We ran r2SCAN on monoclinic Th2FeSe5 (space group C2/c) and found that its volumetric mass density is 7.70 g/cc and its cohesive energy is 5.25 eV/atom.

When trigonal MoSi3N4F4 (space group P-3) is calculated with r²SCAN+rVV10, the volumetric mass density is 3.54 g/cc, the E_compound − E_competing phases is 9 meV atom⁻¹ and the cohesive energy is 5.69 eV/atom.

When cubic Cr4FeCuS8 (space group F-43m) is calculated with r2SCAN, the ΔHf is -0.94 eV/atom.

We ran HSE06 on trigonal BiTeI (space group P3m1) and found that its computed energy band gap is 1.62 eV. In experiments on BiTeI (P3m1), the optical gap is 0.39 eV (295 K, absorption).

We ran r²SCAN+U+V on orthorhombic RuFeKF7 (space group Imma) (element: Fe) and found that its mean U_LR (r2SCAN) is 4.83 eV and its average metal–ligand intersite Hubbard V from linear response (r2SCAN) is 1.00 eV.

We ran r2SCAN on hexagonal Ni3La7 (space group P63mc) and found that its magnetic moment is 0.00 μB/atom.

When TlCN (space group R3m) is calculated with r²SCAN+rVV10, the volumetric mass density is 6.57 g/cc, the E_compound − E_competing phases is 385 meV atom⁻¹ and the cohesive energy is 4.58 eV/atom. As measured, TlCN (CsCl type, Pm-3m) has a density of 5.96 g/cm³.

When cubic MoAlLi6O7F (space group F-43m) is calculated with r2SCAN, the ΔHf is -2.34 eV/atom.

When Cu2CrO5 (space group I41/a) is calculated with r2SCAN, the V/N is 11.4 Å^3/atom.

We ran PBE on TiIrCu (space group I4mm) and found that its magnetic moment is 0.00 μB/atom.

We ran r²SCAN+U on monoclinic Co2RbF6 (space group P21/m) and found that its ΔHf is -2.42 eV/atom.

When triclinic Ni2Cu5O7 (space group P-1) is calculated with r2SCAN, the ΔHf is -0.84 eV/atom.

When tetragonal La2SrSe4 (space group I-42d) is calculated with r²SCAN+rVV10, the V/N is 27.1 Å^3/atom.

When triclinic Ni3O6As (space group P-1) is calculated with r²SCAN+U (remark: the magnetic order is undecided), the largest local moment is 1.68 μB, the μ0M is 0.00 T, the abs((N_↑ − N_↓)/(N_↑ + N_↓)) at EF is 0.0 % and the ferromagnetic stabilization energy relative to the lowest competing magnetic order is -4 meV per magnetic atom.

We ran HSE06 on collinsite (Ca2Mg(PO4)2·2H2O) and found that its computed lowest direct bandgap is 7.54 eV, its volumetric mass density is 2.94 g/cc and its E_compound − E_competing phases is 0 meV atom⁻¹. Experimentally, it has a density of 2.955 g/cm³ (collinsite, single crystal, calculated from X-ray cell).

When Ba2ScIrO6 (space group Fm-3m) is calculated with r2SCAN, the V/N is 13.5 Å^3/atom.